Computed values

According to DFT-r2SCAN, a Zn atom (bonded to 4 O; 3.00 Å from the defect) at an O vacancy holding two H (charge 0; as two H on metals; the missing O was bonded to 2 In and 1 Ga; nearest metals Ga at 1.8 Å, In at 2.3 Å, Zn at 2.8 Å, In at 2.9 Å and Zn at 3.5 Å) in melt-quenched amorphous InGaZnO4 (quench rate 270 K/ps) (remark: not checked against measurements; a learned potential made the glass; includes a lasting rearrangement of the glass; with the core hole its sign may differ) has an initial-state Zn 1s core-level shift (CLS) from the mean Zn binding energy in the defect-free film of 0.18 eV and a Zn 1s binding energy shift in the initial-state approximation, relative to the same atom without the defect of -0.16 eV.